r2SCAN+D3(BJ) gives tetragonal magnesium indium sulfide (MgIn2S4) in I-4 (remark: doubtful) a reciprocal of the direction-averaged inverse hole effective mass of 0.604 m_0. PBEsol+D3+SOC gives rhombohedral BAlPSb in R3m a reciprocal of the direction-averaged inverse hole effective mass of 0.238 m_0. HSE06 predicts that trigonal IrKTe2 in P-3m1 (remark: doubtful) has a reciprocal of the direction-averaged inverse hole effective mass of 0.704 m_0. r2SCAN gives orthorhombic Cu4KRb3O4 in Imm2 (remark: doubtful) a reciprocal of the direction-averaged inverse hole effective mass of 0.758 m_0. AM05 gives monoclinic YH2S2Cl in P21/m (remark: doubtful) a reciprocal of the direction-averaged inverse hole effective mass of 0.882 m_0. r2SCAN+D3(BJ) predicts that monoclinic CdCa3F4Cl4 in Pm (remark: doubtful) has a reciprocal of the direction-averaged inverse hole effective mass of 2.184 m_0. BEEF-vdW predicts that tetragonal Mg2NaCsP2 in P4mm has a reciprocal of the direction-averaged inverse hole effective mass of 0.750 m_0. HISS gives CsRb2K3TeS2Se3 in P1 a reciprocal of the direction-averaged inverse hole effective mass of 2.818 m_0, an isotropic shear modulus μ (Hill approximation) of 7.53 GPa, a Hill-averaged Young's modulus of 19.35 GPa, a highest Γ-point phonon frequency of the simulation cell of 389.7 cm-1, a ΔH_mix relative to Rb3K3TeS2Se3 (R3) and Cs3K3TeS2Se3 (R3) of 1.573 meV per atom and a polycrystalline Poisson's ratio ν (Hill average) of 0.286. r2SCAN predicts that triclinic ordered GaSe0.75S1.25 in P1 has a reciprocal of the direction-averaged inverse hole effective mass of 1.274 m_0, a highest Γ-point phonon frequency of the simulation cell of 405.8 cm-1 and a ΔH_mix relative to GaSe2 (P1) and GaS2 (P1) of 1.233 meV per atom. LDA gives monoclinic AlCsTe2 in C2/c a reciprocal of the direction-averaged inverse hole effective mass of 0.920 m_0. optB88-vdW gives ZnCdI4 in P2221 a reciprocal of the direction-averaged inverse hole effective mass of 0.685 m_0. LDA gives hexagonal Sc2TeSeH2 in P-6m2 a reciprocal of the direction-averaged inverse hole effective mass of 0.079 m_0. r2SCAN+D3(BJ)-ATM gives TlInTi2O7 in C2 a reciprocal of the direction-averaged inverse hole effective mass of 1.353 m_0, a highest Γ-point phonon frequency of the simulation cell of 867.3 cm-1 and a ΔH_mix relative to In2Ti2O7 (C2/m) and Tl2Ti2O7 (C2/m) of -1.053 meV per atom. PBEsol predicts that Rb2PdS2 in Immm (remark: doubtful) has a reciprocal of the direction-averaged inverse hole effective mass of 1.419 m_0. LDA gives monoclinic Ba4PI4Br in C2/m a reciprocal of the direction-averaged inverse hole effective mass of 0.883 m_0. mBJ predicts that SrRuTeO6 in P312 has a reciprocal of the direction-averaged inverse hole effective mass of 3.290 m_0 and a maximum spin magnetic moment on a single atom of 1.550 μ_B.